Simulation summary

- CoNi7Ge4 (space group Pm), Ag substituting for Ni (site 2 of 7), 1 in 14: DFT-PBEsol energy of substitution 1.68 eV
- rhombohedral potassium lanthanum tantalum oxide (KLa2TaO6) (space group No. 146), substitutional Ti impurity at the Ta site, 1/4 substitution: r2SCAN+D3(BJ)-ATM energy of substitution 2.61 eV
- monoclinic Sn6AsTe3S2 (space group No. 12), substitutional Bi impurity at the Sn site (site 1 of 2), 1/18 substitution: TM (remark: doubtful: it includes the strain energy of another functional's geometry) energy of substitution 0.17 eV
- stibnite Sb2S3, substitutional Br impurity at the S site (3-fold site), 1/24 substitution: r2SCAN+D4 (remark: doubtful: it includes the strain energy of another functional's geometry) energy of substitution 0.28 eV
- Ti5VN3 (space group Cmmm), S substituting for N (site 4 of 4), 1 in 12: vdW-DF-cx (remark: doubtful: it includes the strain energy of another functional's geometry) energy of substitution 2.59 eV
- TaPd2 (space group Immm), Pb substituting for Pd, 1 in 18: DFT-PBEsol energy of substitution 1.67 eV
- tetragonal SrTiPt2Al intermetallic (space group No. 119), substitutional Hg impurity at the Al site, 1/5 substitution: DFT-HSE06 energy of substitution 1.36 eV
- hexagonal lithium niobium oxide (LiNbO2) (space group No. 194), substitutional Ni impurity at the Nb site, 1/8 substitution: DFT-PBEsol (remark: doubtful) energy of substitution 4.92 eV
- cubic hafnium zinc nitride (Hf3Zn3N) (space group No. 227), substitutional Ge impurity at the Zn site (6-fold site), 1/12 substitution: SevenNet-0 (machine-learned potential) energy of substitution -0.24 eV
- tetragonal Ag2MnGeS4 (space group No. 82), substitutional As impurity at the S site, 1/16 substitution: DFT-HSE06 (remark: doubtful: it includes the strain energy of another functional's geometry) energy of substitution 1.98 eV
- ferroelectric LiNbO3 (space group R3c), Br substituting for O, 1 in 24: DFT-HSE06 (remark: doubtful: the run may have ended in a false, metastable or unconverged electronic or spin state) energy of substitution 5.23 eV
- high-temperature hexagonal BaAl2O4, substitutional Zr impurity at the Al site, 1/12 substitution: DFT-r2SCAN (remark: doubtful: two programs disagree under PBEsol) energy of substitution 1.77 eV